Crystal & Space group & System & Functional & Remark & Volume [Å³ per atom] \\
\hline
GeSi3C3Sn & P3m1 & +0.5% uniaxial strain along [1-100] & MACE-MPA-0 (machine-learned potential) & doubtful: it relaxed to a cell whose proportions differ from the given one's by over 8% & 14.3 \\